Simulation summary

Formula	Symmetry	Case	Theory	Remark	Result	measured
Ir5Pt3Ni2	Cm	Cm configuration, 48% heteroatomic pairs	PBEsol	-	electronic DOS in a window of about ±0.2 eV centered on the Fermi energy 1.299 states/eV per atom; E_rel (reference: Cm ordering, 52% unlike pairs) -16.86 meV per atom	-
GaBr2I	C2/m	-	vdW-DF	-	conduction-band effective mass 1.38 m0	-
YCr2Si2	I4/mmm	(001) biaxial strain, ε = +1%	PBEsol+DMFT	-	highest long-lived on-site d-electron moment in the paramagnetic (PM) phase 1.532 μB; largest instantaneous d-shell magnetic moment 2.495 μB; m*/m_band 2.979	-
C3GeSi10	R3m	-	PBEsol	-	electronic DOS in a window of about ±0.4 eV centered on the Fermi energy 0.206 states/eV per atom	-
TaNi7	Fm-3m	at the lattice parameters of CrNi7	PBEsol	-	mean nearest-neighbour (NN) spacing 2.463 angstrom; average nearest-neighbor distance at the 12-coordinate Ta site 2.463 angstrom	-
LaAg2InO2Se2	P4mm	-	SevenNet-0 (machine-learned potential)	-	cell volume per atom 19 Å^3/atom	-
Na4CdAs2	R-3m	-	GLLB-SC	-	hole effective mass (harmonic mean over directions) 0.847 m0	-
In4Ga2Te3Se3	P3m1	under an applied pressure of 4 GPa	r2SCAN+D3(BJ)	-	cell volume per atom 28 Å^3/atom	-
CuCoSnSe4	Imma	+2% biaxial strain in the (001) plane	SCAN+rVV10	-	computed energy band gap 0.4 eV	-
Hf2TiCrN4	Pmm2	-	LDA	-	electronic DOS in a window of about ±0.2 eV centered on the Fermi energy 0.394 states/eV per atom; near-EF spin polarization 0.75 %; max. atomic spin moment ms 1.762 μB	-
CoRh4	I4/m	-	SCAN	-	magnetization M 0.7 Bohr magnetons per atom	-
LaIrSiP	P4/nmm	-	PET-OMat-S (machine-learned potential)	without LO-TO splitting	highest Γ-point phonon frequency 516 cm-1	-
GeSiC	I41md	-	PET-MAD-S 1.6 (machine-learned potential)	-	cell volume per atom 14 Å^3/atom	-
RhPt5Ru4	P4/mmm	at the lattice parameters of RhPt5Cu4	SOGGA	doubtful	electronic DOS in a window of about ±0.2 eV centered on the Fermi energy 1.299 states/eV per atom	-
W2MoCo	R-3m	-	PBEsol	-	electronic DOS in a window of about ±0.2 eV centered on the Fermi energy 0.976 states/eV per atom; Fermi-surface average of vF 3.957 10⁵ m/s; near-EF spin polarization -7.10 %; max. atomic spin moment ms 0.751 μB	-
Mg2Cu4SiGeS6Se2	Cm	-	r2SCAN	-	shortest Mg–neighbor distance in the first coordination shell 2.442 angstrom; first-shell Mg bond distance (max.) 2.582 angstrom	-
Ba3RhC3N3	P63/m	uniaxial strain ∥ [11-20]: -0.8%	HSE06	-	computed energy band gap 1.0 eV	-
Co2B	I4/mcm	at 5 GPa	r2SCAN	-	a-axis lattice constant 4.895 angstrom; unit-cell edge length c 4.228 angstrom; crystallographic density Dx 8.434 g/cm3; mean nearest-neighbour (NN) spacing 2.105 angstrom; shortest Co–neighbor distance in the first coordination shell 2.105 angstrom; first-shell Co bond distance (max.) 2.681 angstrom	Co2B (I4/mcm) at ambient pressure: density = 8100 kg/m³; Co2B (tetragonal, I4/mcm) at ambient pressure: a = 5.015, c = 4.22 Å
delafossite ScCuO2	R-3m	(11-20) biaxial strain, ε = +1.5%	HSE06	-	strain component in the direction normal to (11-20) -1.032 %	-
ordered In0.375Ga0.5Al0.125As	Pm	-	evGW0@r2SCAN	-	computed minimum direct band gap 0.818 eV; 50th-percentile optical transition energy 4.575 eV	-
CuAgSbO3	Pc	under an applied pressure of 2.5 GPa	PBEsol	-	cell volume per atom 13 Å^3/atom	-
ordered ZrS1.25Se0.5Te0.25	P3m1	under an applied pressure of 6 GPa	r2SCAN+D3(BJ)	doubtful: the average over energy may be far from the value at the Fermi level itself, and can even change the other way	electronic DOS in a window of about ±0.4 eV centered on the Fermi energy 0.366 states/eV per atom	-
NbNi4	I4/m	-	PBEsol	without LO-TO splitting	highest Γ-point phonon frequency 248 cm-1	-
vanadium tetrafluoride	P21/c	FM ordering	HSE06+D3(BJ)	-	computed energy band gap 3.6 eV	-
GeH3BCl5NSi	P21/m	-	rVV10	-	formation enthalpy -0.8 eV/atom	-
La2Lu2Ge2O	I4/mmm	-	mBEEF	-	electronic DOS in a window of about ±0.2 eV centered on the Fermi energy 0.939 states/eV per atom	-
LiSeAsS	Cm	(100) biaxial strain, ε = -0.5%	MN12-SX	-	E_onset (α = 10 μm⁻¹) 1.020 eV; reflectance at 589 nm 37.52 %; refractive index at 589 nm 2.751; extinction coefficient at 589 nm 1.882; refractive index at 193 nm 2.020; extinction coefficient at 193 nm 1.415	-
Sc3Sb2Te	P-3m1	at the lattice parameters of Y3Sb2Te	PBEsol	-	second-order elastic constant C33 65.67 GPa; second-order elastic constant C44 28.00 GPa; polycrystalline Poisson's ratio ν (Hill average) 0.192; polycrystalline P-wave velocity 3.764 km s⁻¹; transverse sound velocity vt of the polycrystalline aggregate 2.323 km s⁻¹; θD from elastic constants 249.7 K	-
α-molybdenum diboride	-	-	rSCAN	doubtful: it includes the strain energy of another functional's geometry	formation enthalpy -0.3 eV/atom	formation enthalpy = -96.2 kJ/mol (hexagonal, 298 K)
ordered K0.5Na0.5TlCl4	I-4	-	PBEsol+D3(BJ)	doubtful	hole effective mass (harmonic mean over directions) 2.620 m0	-
Nb2VNi	Ama2	+1.6% strain along [010], no Poisson relaxation	PBEsol	-	computed energy band gap 0.0 eV	-
iridium tetrafluoride	Fdd2	(100) biaxial strain, ε = -0.5%	r2SCAN	-	first-shell Ir bond distance (max.) 2.019 angstrom; strain component in the direction normal to (100) 0.509 %	-